DFT results

## In0.8125Ga0.1875As/In0.9375Al0.0625P0.625Sb0.375 on GaAs0.125Sb0.875(001)
HSE06 + spin-orbit coupling results
conduction band offset ΔE_c (positive if lower in In₀.₈₁₂₅Ga₀.₁₈₇₅As): 0.506 eV
valence band offset ΔE_v (positive if lower in In₀.₉₃₇₅Al₀.₀₆₂₅P₀.₆₂₅Sb₀.₃₇₅): -0.179 eV
theoretical bandgap of In₀.₈₁₂₅Ga₀.₁₈₇₅As: 0.321 eV
theoretical bandgap of In₀.₉₃₇₅Al₀.₀₆₂₅P₀.₆₂₅Sb₀.₃₇₅: 0.648 eV

## InₓGa₁₋ₓAs (x = 0.25)/AlAs₁₋ₓSbₓ (x = 0.4375) heterostructure (substrate: InP(001))
HSE06 + spin-orbit coupling results
conduction band offset ΔE_c (positive if lower in In₀.₂₅Ga₀.₇₅As): 0.762 eV
valence band offset ΔE_v (positive if lower in AlAs₀.₅₆₂₅Sb₀.₄₃₇₅): 0.182 eV
theoretical bandgap of In₀.₂₅Ga₀.₇₅As: 0.609 eV
theoretical bandgap of AlAs₀.₅₆₂₅Sb₀.₄₃₇₅: 1.55 eV